Simulation summary

At the PBEsol+D3 level, InGaMgO4 (R3m, #160) shows an enthalpy of formation of -2.16 eV per atom.
According to WC, LuScNi2Ga4 (Amm2, #38) (remark: doubtful: it includes the strain energy of another functional's geometry) has an enthalpy of formation of -0.68 eV per atom.
At the HSE06 hybrid DFT level, SrV2O5 (Pmmn, #59) shows an enthalpy of formation of -2.88 eV per atom.
According to HSE06 hybrid DFT, TlLiHgTe2 (I-4m2, #119) has an enthalpy of formation of -0.54 eV per atom.
According to mBEEF, C50H48N6S2 (P-1) (remark: doubtful: it includes the strain energy of another functional's geometry) has an enthalpy of formation of -0.01 eV per atom.
At the PBEsol+D3(BJ) level, K2CdCl4 (C2/m, #12) shows an enthalpy of formation of -1.99 eV per atom.
At the GGA-PBEsol level, La3LuPt4Sn2 (Amm2, #38) shows an enthalpy of formation of -1.08 eV per atom.
At the PET-OMAD-S (machine-learned potential) level, Ca4ZnCu5In2 (Amm2) shows an enthalpy of formation of -0.21 eV per atom.
According to RPA@r2SCAN, NiPd3InSb (P3m1, #156) has an enthalpy of formation of -0.38 eV per atom.
At the GAM level, ordered Mo0.5W0.5B2 (R-3m, #166) (R-3m order with 0% unlike pairs) shows an enthalpy of formation of -0.55 eV per atom.
According to GGA-PBEsol, Mn3Al5 (P4/mmm) has an enthalpy of formation of -0.21 eV per atom.
At the GGA-PBEsol level, Sr4Si3O10 (I4/mmm) shows an enthalpy of formation of -2.94 eV per atom.